DFT results

[r2SCAN meta-GGA] LaGd2Ni9 (space group R-3m): shear modulus μ = 54 GPa, modulus of elasticity = 143 GPa
[r2SCAN+rVV10] Ni5AsTe2 (space group I4/mmm): shear modulus μ = 27 GPa, modulus of elasticity = 67 GPa
[r2SCAN meta-GGA] lead bismuth niobate (space group Cmc21): shear modulus μ = 42 GPa, modulus of elasticity = 104 GPa
[r2SCAN+rVV10] Tb3AlC (space group Pm-3m): shear modulus μ = 66 GPa, modulus of elasticity = 157 GPa